| Formula | Space group | Method | Cell volume per atom [Å^3/atom] |
|---|---|---|---|
| Ti4In3 | #176 | DFT-PBEsol | 18.5 |
| Zn5In2TeSe7 | Cm | DFT-r2SCAN | 25.5 |
| KAuC2 | C2/m | DFT-r2SCAN | 23.5 |
| ordered HgSe0.4Te0.6 | #44 | DFT-r2SCAN | 33.1 |